First-principles data

the reaction CH2CO* → CH2C* + O* on Si-terminated IrSi(011) (axes b < a < c) | optB88-vdW//rev-vdW-DF2 (remark: the same calculation in rev-vdW-DF2 missed its lab check) | ETS − EIS, with the adsorbed reactant as initial state 1.47 eV | TS energy vs. gas-phase reactant -0.46 eV
gaseous CuH, name: copper monohydride | binary-encounter-Bethe (BEB) theory on Hartree-Fock orbitals with an ωB97M-V threshold (remark: not checked against measurements; Hartree-Fock's electronic state may differ from DFT's) | Maxwellian electron-impact ionization rate coefficient at Te = 2 eV 1.5e-16 m³/s | Maxwellian electron-impact ionization rate coefficient at Te = 3 eV 1.1e-15 m³/s | Maxwellian electron-impact ionization rate coefficient at Te = 5 eV 5.9e-15 m³/s | Maxwellian electron-impact ionization rate coefficient at Te = 10 eV 2.7e-14 m³/s
amorphous InZnO_x (In/Zn = 2/1), O atom (bonded to 4 In; 2.60 Å from the defect) at an O vacancy holding one H (charge +1; as H on metal; the missing O was bonded to 3 In and 1 Zn; nearest metals Zn at 2.2 Å, In at 2.2 Å, In at 2.3 Å, In at 2.3 Å and Zn at 3.4 Å) | LAK on r²SCAN geometries (remark: such values missed their lab check; a learned potential made the glass) | C_Q (e²qQ/h) of ¹⁷O 3.29 MHz
•Si≡C_3 centre near the polar-face 4H-SiC/SiO2 interface, 0.8 Å into the 4H-SiC from interface 1, the Si face, (0001), of 4H-SiC against SiO2, total charge -1, reaction: Si-H → H in one of that atom's back bonds | r²SCAN + harmonic transition-state theory (remark: one path at one site in one model; the bonds that change differ from those named; only H's modes are counted; no tunnelling; the same calculation in HSE06 missed its lab check) | reverse H/D kinetic isotope effect at 125 °C 2.3 | reverse H/D kinetic isotope effect at 400 °C 1.8
a free-standing (010) film of 5 cation layers cut from brookite (Pbca) TiO2, indexed on a 9.2 × 5.4 × 5.1 Å cell, bare | r²SCAN+rVV10 (remark: not checked against measurements) | surface stress component parallel to the 5.12 Å lattice vector (positive = tensile) 0.75 N/m | surface stress ⊥ 5.12 Å cell edge (+ tensile, − compressive) -2.17 N/m | magnitude of the surface shear stress along the 5.12 Å cell edge 0.00 N/m
•N=Si2 center near the Si3N4 interface with polar GaN surfaces, 3.3 Å into the amorphous Si3N4 from interface 2, the N face, (000-1), of GaN against Si3N4, total charge 0, reaction: N-H → bare N + H on a nearby anion | HSE06 (remark: one path at one site in one model; not checked against measurements) | reverse activation energy 0.45 eV
nickel monosilicide (NiSi) in #62, hydrogen diffusing interstitially, highest saddle point on the [010] migration path, H adjacent to 2 Ni and 1 Si | r2SCAN | QTAIM atomic charge q(H) -0.38 e | hydrogen atomic volume V from Bader partitioning 3.6 Å3
HfO2:Si (Pca2₁, Si on 6.25% of cation sites), (001) film, -3% biaxial strain, one Hf30Si2O64 SQS | r²SCAN+rVV10 (remark: not checked against measurements) | mean strain-clamped static permittivity, electronic plus ionic 19.7 | static dielectric constant normal to the film at fixed strain 22.2 | ⟨ε∞⟩ 4.69 | clamped static relative permittivity along a (long axis) 17.5 | constant-strain static dielectric constant, b-axis component 19.4 | εcc(0) at fixed strain, c being the polar axis 22.2
AlN(10-10) with NH2 and H coadsorbed one per site on all first-layer Al and N atoms respectively, band of the symmetric Si-C stretch of CH3 bonded to Si (mixed with the wag of NH2 bonded to Al; one mode per cell) at the reacting site after the step N-H* + SiMe3(NMe2) → N-SiMe3* + HNMe2, 0.9 nm² per periodic cell | rev-vdW-DF2 (remark: the product may have lower forms) | mean length of the bonds involved in the stretch 1.890 angstrom
iridium (Ir) in #225, O interstitial at the (111) coherent twin boundary | RPBE on r²SCAN geometries (remark: not checked against measurements) | defect–fault interaction energy at the energetically preferred fault site, negative if attractive -0.021 eV
silicon (Si), interstitial technetium atom (Tc(i)), charge -1, spin 1, about Td symmetry, nucleus: Si with 4 Si at 2.35 to 2.38 Å and 1 Tc at 2.72 Å, 2.72 Å from the atom with the most spin, mean of 6 alike | PBEsol on HSE06 geometries (remark: sensitive to the k-mesh; the isotropic part lacks core polarization) | Fermi-contact hyperfine coupling a for silicon-29 5.22 MHz | anisotropic ²⁹Si hyperfine constant b (A∥ = a + 2b) -0.07 MHz
NiSi2/Al0.67Sc0.33N/NiSi2 stack in short circuit ((0001)-oriented wurtzite film, Si-terminated (111) electrodes), 8 cation planes thick, ordered alloy with zigzag chains of the rarer cation, fluorite-type NiSi2 strained to fit the film, abrupt single-domain model, polarized from bottom to top, with one N moved from the film's outermost layer into the electrode at the bottom interface, one per 83 Å², neutral cell, planes counted from the interface that the polarization points away from | r²SCAN+rVV10 (remark: not checked against measurements; an electrode reconstructed; the defect is spread over several sites) | out-of-plane polar cation–anion displacement in cation layer 1 0.46 angstrom | out-of-plane polar cation–anion displacement in cation layer 2 0.51 angstrom | out-of-plane polar cation–anion displacement in cation layer 3 0.51 angstrom | out-of-plane polar cation–anion displacement in cation layer 4 0.51 angstrom | out-of-plane polar cation–anion displacement in cation layer 5 0.51 angstrom | out-of-plane polar cation–anion displacement in cation layer 6 0.50 angstrom
hydroxylated wurtzite ZnO(0001), with 5.6 bridging OH per nm², reaction BuSH → SBu* + H* (by S-H scission; BuSH = butanethiol), 1.08 nm² cell, gas at 10 Pa | transition-state theory on HSE06-D3(BJ)//r²SCAN+rVV10 (remark: r2SCAN+rVV10 missed its lab check on sticking probabilities; includes a rearrangement of the surface; no saddle was found; other bonds change too; the polar slab has an unscreened field; the product can fall back, so it assumes a further step that takes 1 s) | log10 of the site-normalised net rate (s⁻¹) at 150 °C, parallel reactions not considered 4.4 | log10 of the site-normalised net rate (s⁻¹) at 250 °C, parallel reactions not considered 4.4 | log10 of the site-normalised net rate (s⁻¹) at 350 °C, parallel reactions not considered 2.7 | log10 of the site-normalised net rate (s⁻¹) at 450 °C, parallel reactions not considered 0.4
In + Re system (two neutral atoms in free space), lowest-lying state found, central collision (b = 0), energy in the centre-of-mass frame | scalar-relativistic PBE0 (remark: not checked against measurements) | apsis of the collision at 300 eV 0.983 angstrom | apsis of the collision at 1000 eV 0.741 angstrom | apsis of the collision at 3000 eV 0.546 angstrom
gaseous SnCl4, name: tin tetrachloride | ωB97M-V//ωB97X-D3(BJ) | E(cation//cation) − E(cation//neutral) -0.92 eV | anion relaxation energy (E_relaxed − E_neutral geometry) -1.15 eV
a 2-atom Ru cluster on monolayer 1T-HfS2, lowest flat-lying form | r²SCAN+rVV10 | minimum Ru-Ru interatomic distance in the cluster 2.55 angstrom | shortest distance to a surface S atom 2.28 angstrom | net Bader charge of the cluster 0.24 e | net Hirshfeld spin moment of the cluster 1.5 Bohr magnetons | cluster adhesion energy referenced to the unrelaxed gas-phase cluster in its supported shape (positive means bound) 5.91 eV